| compound | symmetry | case | functional | remark | result |
|---|---|---|---|---|---|
| the gas-phase dissociative ionization e⁻ + GaMe2(OPh) → GaMe(OPh) + CH3⁺ + 2 e⁻ | - | - | PBE0-D3(BJ)//ωB97X-D3(BJ) | not checked against measurements | thermodynamic threshold energy at 0 K 13.11 eV |
| monoclinic HfO2 | P21/c | Si on Hf's site next to a vacancy of O, in its lowest form at each charge | DD-r²SCAN | not checked against measurements | acceptor ionization energy (0/−) 4.95 eV; pressure derivative of the (0/-1) level position above the valence-band maximum 13 meV/GPa; shift per unit pressure of the (0/-1) trap depth measured from the conduction band edge, EC − ET -5 meV/GPa |
| step in which adsorbed Rh(CH3)(PF3)2 and adsorbed H react to give adsorbed Rh(PF3)2 and adsorbed CH4 on Rh(111) | - | - | optB88-vdW//rev-vdW-DF2 | the same calculation in rev-vdW-DF2 missed its lab check | Ea relative to separately adsorbed reactants 0.64 eV |
| reaction 6 Al(CH3CH(CH2)CH3)3(g) + Ru(CO)5(g) → RuAl6(s) + 9 CH3CH(CH3)CH3(g) + 9 CH3C(CH2)CH3(g) + 5 CO(g) | - | - | r²SCAN+rVV10//rev-vdW-DF2 | this method missed its lab check, putting depositions too far uphill | electronic contribution to the reaction energy 1.33 eV; thermodynamic driving force as ΔG of reaction at 200 °C, each gas at 1 bar -10.64 eV; thermodynamic driving force as ΔG of reaction at 300 °C, each gas at 1 bar -12.97 eV; thermodynamic driving force as ΔG of reaction at 400 °C, each gas at 1 bar -15.26 eV |
| ZnO | - | N dopant on an O site paired with a S dopant on an O site (N_O–S_O), charge -1, atom: Zn with 1 N at 1.90 Å, 2 O at 2.00 to 2.01 Å and 1 S at 2.27 Å, 1.9 Å from the defect | r2SCAN meta-GGA | - | net Bader charge on Zn in the ground state 1.11 e; Bader charge difference Δq of Zn (defective minus pristine crystal) -0.16 e |
| anatase TiO2 with 4 Al for Ti and 4 Sb for Ti in 8 formula units | - | lowest arrangement found, stress-free, space group P2/c, the ideal anatase cell's axes a ≤ b | DFT-LDA | the same calculation in r2SCAN+rVV10 missed its lab check | frequency of the soft mode polarized along a 309 cm⁻¹; frequency of the b-polarised soft phonon 309 cm⁻¹; soft phonon frequency for polarization along c 242 cm⁻¹; relative weight of the soft mode in the phonon part of the permittivity (E ∥ a) 0.19; soft-mode share of the b-axis lattice permittivity 0.19; Δε_soft/ε_ion along c 0.12 |
| GaBr2⁺ + F + 2e⁻ channel in electron ionization of gaseous GaFBr2 | - | - | ωB97M-V//ωB97X-D3(BJ) | not checked against measurements | thermodynamic threshold energy at 0 K 12.90 eV |
| zinc-blende GaP | F-43m | Cu on Ga's site | r2SCAN meta-GGA | - | shortest Cu–P bond length, q = -1 2.26 Å; Cu off-site displacement, q = -1 0.02 Å; shortest Cu–P bond length, q = -2 2.25 Å; Cu off-site displacement, q = -2 0.01 Å |